Compound  Symmetry  System  Theory  Remark  Result
Na<sub>2</sub>LiWO<sub>3</sub>F<sub>3</sub>  R3  -  DFT-r2SCAN  doubtful  hole mass (harmonic mean over directions) 5.387 m_e
α-GeSe  -  uniaxial [010] strain of -1.5%  DFT (LDA)  -  hole mass (harmonic mean over directions) 1.042 m_e
Ga<sub>2</sub>Ti<sub>2</sub>O<sub>7</sub>  C2/m  -  SCAN+rVV10  -  hole mass (harmonic mean over directions) 1.742 m_e
Sc2LiAgTe4  Ima2  -  DFT-PBEsol  -  hole mass (harmonic mean over directions) 0.373 m_e
CaPbSn<sub>2</sub>Te<sub>4</sub>  Imma  ordered Imma structure with 62% unlike-atom pairs  DFT-r2SCAN  -  hole mass (harmonic mean over directions) 0.046 m_e; energy relative to the P2/m order 1.383 meV/atom
Ag<sub>2</sub>Co<sub>2</sub>TiSe<sub>6</sub>  P-31m  -  DFT-r2SCAN  doubtful: the gap is so narrow that the bands may be inverted  hole mass (harmonic mean over directions) 0.366 m_e
C<sub>2</sub>N<sub>4</sub>O<sub>4</sub>S<sub>3</sub>  C2/c  P = 3 GPa  optB88-vdW  -  hole mass (harmonic mean over directions) 2.546 m_e
Sr2SnBr8  C2/m  -  DFT-PBEsol  -  hole mass (harmonic mean over directions) 0.739 m_e; median energy of the optical transitions 6.375 eV
Ag<sub>3</sub>TlZrS<sub>4</sub>  P-43m  -  DFT-PBEsol  -  hole mass (harmonic mean over directions) 0.747 m_e
C<sub>6</sub>Cl<sub>2</sub>N<sub>2</sub>S<sub>4</sub>  P2<sub>1</sub>/c  -  GAM  doubtful  hole mass (harmonic mean over directions) 3.780 m_e
LiSr2AuO4  P4/mmm  +1% biaxial strain in the (001) plane  DFT-PBEsol  -  hole mass (harmonic mean over directions) 1.281 m_e; energy relative to the unstrained cell 2.305 meV/atom; mean in-plane stress, positive in tension 2.742 GPa
LaLuTa<sub>2</sub>N<sub>4</sub>O<sub>2</sub>  Fmm2  -  DFT-r2SCAN  doubtful  hole mass (harmonic mean over directions) 0.495 m_e